Computed values

We ran r2SCAN+rVV10 on silicon-nitrogen-hydrogen glass (44 at.% Si, 23 at.% N and 33 at.% H, mass density 2.154 g cm⁻³) (remark: a learned potential made the glass) and found that its Young's modulus of elasticity is 89.976 GPa, its average coordination number is 3.630, its mean nearest-neighbour bond distance is 1.967 Å, its E_form is -0.342 eV atom⁻¹ and its pressure (p) is 1.105 GPa.
When amorphous Si64H24C12 at 2.079 g/cm³ is calculated with r2SCAN+rVV10 (remark: a learned potential made the glass), the Young's modulus of elasticity is 88.622 GPa, the average coordination number is 3.942, the mean nearest-neighbour bond distance is 2.266 Å, the E_form is 0.207 eV atom⁻¹ and the pressure (p) is -0.438 GPa.
When carbon-hydrogen glass (59 at.% C and 41 at.% H, mass density 1.991 g cm⁻³) is calculated with r2SCAN+rVV10 (remark: a learned potential made the glass), the Young's modulus of elasticity is 179.023 GPa, the average coordination number is 3.439, the mean nearest-neighbour bond distance is 1.483 Å, the E_form is 0.163 eV atom⁻¹ and the pressure (p) is 8.970 GPa.
We ran r2SCAN+rVV10 on carbon-hydrogen glass (94 at.% C and 6 at.% H, mass density 3.468 g cm⁻³) (remark: a learned potential made the glass) and found that its Young's modulus of elasticity is 975.291 GPa, its average coordination number is 3.900, its mean nearest-neighbour bond distance is 1.508 Å, its E_form is 0.596 eV atom⁻¹ and its pressure (p) is 36.528 GPa.
We ran r2SCAN+rVV10 on amorphous C91H9 at 3.035 g/cm³ (remark: a learned potential made the glass) and found that its Young's modulus of elasticity is 680.880 GPa, its average coordination number is 3.714, its mean nearest-neighbour bond distance is 1.518 Å, its E_form is 0.537 eV atom⁻¹ and its pressure (p) is 12.114 GPa.
We ran r2SCAN+rVV10 on Si-C-N glass (22 at.% C and 8 at.% N, balance Si, mass density 2.622 g cm⁻³) (remark: a learned potential made the glass) and found that its Young's modulus of elasticity is 176.794 GPa, its mean nearest-neighbour bond distance is 2.094 Å, its E_form is 0.067 eV atom⁻¹ and its pressure (p) is -2.315 GPa.
When Si0.76H0.1N0.07O0.07 glass (mass density 2.179 g cm⁻³) is calculated with r2SCAN+rVV10 (remark: a learned potential made the glass), the Young's modulus of elasticity is 91.512 GPa, the average coordination number is 3.740, the mean nearest-neighbour bond distance is 2.228 Å, the E_form is -0.169 eV atom⁻¹ and the pressure (p) is -0.410 GPa.
When C-Si glass (15 at.% Si, balance C, mass density 2.015 g cm⁻³) is calculated with r2SCAN+rVV10 (remark: a learned potential made the glass), the Young's modulus of elasticity is 176.993 GPa, the average coordination number is 3.148, the mean nearest-neighbour bond distance is 1.607 Å, the E_form is 0.572 eV atom⁻¹ and the pressure (p) is -4.449 GPa.
When silicon-carbon-nitrogen-hydrogen glass (16 at.% Si, 58 at.% C, 14 at.% N and 12 at.% H, mass density 2.920 g cm⁻³) is calculated with r2SCAN+rVV10 (remark: a learned potential made the glass), the Young's modulus of elasticity is 349.680 GPa, the average coordination number is 3.516, the mean nearest-neighbour bond distance is 1.616 Å, the E_form is 0.131 eV atom⁻¹ and the pressure (p) is 13.004 GPa.
When Si-B glass (43 at.% B, balance Si, mass density 2.336 g cm⁻³) is calculated with r2SCAN+rVV10 (remark: a learned potential made the glass), the Young's modulus of elasticity is 144.047 GPa, the average coordination number is 4.680, the mean nearest-neighbour bond distance is 2.082 Å, the E_form is 0.312 eV atom⁻¹ and the pressure (p) is -2.453 GPa.
When Si-N glass (24 at.% N, balance Si, mass density 2.488 g cm⁻³) is calculated with r2SCAN+rVV10 (remark: a learned potential made the glass), the Young's modulus of elasticity is 140.767 GPa, the average coordination number is 3.750, the mean nearest-neighbour bond distance is 2.136 Å, the E_form is -0.217 eV atom⁻¹ and the pressure (p) is -1.493 GPa.
We ran r2SCAN+rVV10 on C0.59B0.41 glass (mass density 2.167 g cm⁻³) (remark: a learned potential made the glass) and found that its Young's modulus of elasticity is 240.139 GPa, its average coordination number is 3.510, its mean nearest-neighbour bond distance is 1.578 Å, its E_form is 0.431 eV atom⁻¹ and its pressure (p) is -3.810 GPa.
We ran r2SCAN+rVV10 on silicon-boron-hydrogen glass (62 at.% Si, 16 at.% B and 22 at.% H, mass density 1.981 g cm⁻³) (remark: a learned potential made the glass) and found that its Young's modulus of elasticity is 81.989 GPa, its average coordination number is 4.150, its mean nearest-neighbour bond distance is 2.251 Å, its E_form is 0.261 eV atom⁻¹ and its pressure (p) is -1.922 GPa.
When Si-C glass (14 at.% C, balance Si, mass density 2.431 g cm⁻³) is calculated with r2SCAN+rVV10 (remark: a learned potential made the glass), the Young's modulus of elasticity is 133.357 GPa, the mean nearest-neighbour bond distance is 2.244 Å, the E_form is 0.278 eV atom⁻¹ and the pressure (p) is -1.637 GPa.
We ran r2SCAN+rVV10 on silicon-nitrogen-hydrogen glass (63 at.% Si, 26 at.% N and 11 at.% H, mass density 2.630 g cm⁻³) (remark: a learned potential made the glass) and found that its Young's modulus of elasticity is 149.929 GPa, its average coordination number is 3.727, its mean nearest-neighbour bond distance is 2.048 Å, its E_form is -0.299 eV atom⁻¹ and its pressure (p) is 3.886 GPa.
When amorphous C75H15Si10 at 2.399 g/cm³ is calculated with r2SCAN+rVV10 (remark: a learned potential made the glass), the Young's modulus of elasticity is 250.258 GPa, the average coordination number is 3.434, the mean nearest-neighbour bond distance is 1.594 Å, the E_form is 0.423 eV atom⁻¹ and the pressure (p) is 3.347 GPa.
We ran r2SCAN+rVV10 on silicon-hydrogen glass (73 at.% Si and 27 at.% H, mass density 2.288 g cm⁻³) (remark: a learned potential made the glass) and found that its Young's modulus of elasticity is 99.734 GPa, its mean nearest-neighbour bond distance is 2.324 Å, its E_form is 0.253 eV atom⁻¹ and its pressure (p) is 4.973 GPa.
We ran r2SCAN+rVV10 on Si9N glass (mass density 2.432 g cm⁻³) (remark: a learned potential made the glass) and found that its Young's modulus of elasticity is 127.300 GPa, its mean nearest-neighbour bond distance is 2.262 Å, its E_form is 0.083 eV atom⁻¹ and its pressure (p) is 0.561 GPa.
When silicon-boron-nitrogen-hydrogen glass (18 at.% Si, 39 at.% B, 22 at.% N and 21 at.% H, mass density 2.018 g cm⁻³) is calculated with r2SCAN+rVV10 (remark: a learned potential made the glass), the Young's modulus of elasticity is 118.063 GPa, the average coordination number is 3.973, the mean nearest-neighbour bond distance is 1.764 Å, the E_form is -0.366 eV atom⁻¹ and the pressure (p) is 0.133 GPa.
We ran r2SCAN+rVV10 on Si-C glass (48 at.% C, balance Si, mass density 2.343 g cm⁻³) (remark: a learned potential made the glass) and found that its Young's modulus of elasticity is 183.120 GPa, its mean nearest-neighbour bond distance is 1.939 Å, its E_form is 0.332 eV atom⁻¹ and its pressure (p) is -7.931 GPa.
When silicon-hydrogen glass (66 at.% Si and 34 at.% H, mass density 1.916 g cm⁻³) is calculated with r2SCAN+rVV10 (remark: a learned potential made the glass), the Young's modulus of elasticity is 61.977 GPa, the average coordination number is 3.988, the mean nearest-neighbour bond distance is 2.346 Å, the E_form is 0.201 eV atom⁻¹ and the pressure (p) is 1.005 GPa.
We ran r2SCAN+rVV10 on silicon-carbon-hydrogen glass (63 at.% Si, 23 at.% C and 14 at.% H, mass density 2.222 g cm⁻³) (remark: a learned potential made the glass) and found that its Young's modulus of elasticity is 119.260 GPa, its mean nearest-neighbour bond distance is 2.132 Å, its E_form is 0.225 eV atom⁻¹ and its pressure (p) is -3.709 GPa.
We ran r2SCAN+rVV10 on Si-C glass (24 at.% C, balance Si, mass density 2.428 g cm⁻³) (remark: a learned potential made the glass) and found that its Young's modulus of elasticity is 147.782 GPa, its mean nearest-neighbour bond distance is 2.168 Å, its E_form is 0.258 eV atom⁻¹ and its pressure (p) is -5.152 GPa.
When boron-carbon-hydrogen glass (7 at.% B, 74 at.% C and 19 at.% H, mass density 2.886 g cm⁻³) is calculated with r2SCAN+rVV10 (remark: a learned potential made the glass), the Young's modulus of elasticity is 588.739 GPa, the average coordination number is 3.779, the mean nearest-neighbour bond distance is 1.526 Å, the E_form is 0.438 eV atom⁻¹ and the pressure (p) is 22.608 GPa.
We ran r2SCAN+rVV10 on Te-Sb glass (10 at.% Sb, balance Te) (remark: a learned potential made the glass) and found that its Young's modulus of elasticity is 20.105 GPa, its average coordination number is 2.388 and its E_form is 0.092 eV atom⁻¹.
When silicon-boron-hydrogen glass (67 at.% Si, 21 at.% B and 12 at.% H, mass density 2.285 g cm⁻³) is calculated with r2SCAN+rVV10 (remark: a learned potential made the glass), the Young's modulus of elasticity is 114.524 GPa, the average coordination number is 4.345, the mean nearest-neighbour bond distance is 2.200 Å, the E_form is 0.260 eV atom⁻¹ and the pressure (p) is 0.720 GPa.
When silicon-carbon-hydrogen glass (13 at.% Si, 76 at.% C and 11 at.% H, mass density 2.265 g cm⁻³) is calculated with r2SCAN+rVV10 (remark: a learned potential made the glass), the Young's modulus of elasticity is 214.073 GPa, the average coordination number is 3.343, the mean nearest-neighbour bond distance is 1.613 Å, the E_form is 0.450 eV atom⁻¹ and the pressure (p) is -0.956 GPa.
We ran r2SCAN+rVV10 on amorphous C76H14B10 at 1.926 g/cm³ (remark: a learned potential made the glass) and found that its Young's modulus of elasticity is 181.398 GPa, its average coordination number is 3.147, its mean nearest-neighbour bond distance is 1.465 Å, its E_form is 0.359 eV atom⁻¹ and its pressure (p) is 0.537 GPa.
We ran r2SCAN+rVV10 on amorphous C93H7 at 2.508 g/cm³ (remark: a learned potential made the glass) and found that its Young's modulus of elasticity is 373.637 GPa, its average coordination number is 3.277, its mean nearest-neighbour bond distance is 1.476 Å, its E_form is 0.552 eV atom⁻¹ and its pressure (p) is 1.665 GPa.
We ran r2SCAN+rVV10 on B-Si-N glass (23 at.% Si and 19 at.% N, balance B, mass density 2.611 g cm⁻³) (remark: a learned potential made the glass) and found that its Young's modulus of elasticity is 253.716 GPa, its average coordination number is 4.560, its mean nearest-neighbour bond distance is 1.823 Å, its E_form is -0.114 eV atom⁻¹ and its pressure (p) is -0.336 GPa.
When silicon-hydrogen glass (68 at.% Si and 32 at.% H, mass density 1.842 g cm⁻³) is calculated with r2SCAN+rVV10 (remark: a learned potential made the glass), the Young's modulus of elasticity is 57.377 GPa, the average coordination number is 3.987, the mean nearest-neighbour bond distance is 2.356 Å, the E_form is 0.190 eV atom⁻¹ and the pressure (p) is -0.060 GPa.
When amorphous B63N20H17 at 2.378 g/cm³ is calculated with r2SCAN+rVV10 (remark: a learned potential made the glass), the Young's modulus of elasticity is 331.568 GPa, the average coordination number is 4.776, the mean nearest-neighbour bond distance is 1.687 Å, the E_form is -0.282 eV atom⁻¹ and the pressure (p) is 4.168 GPa.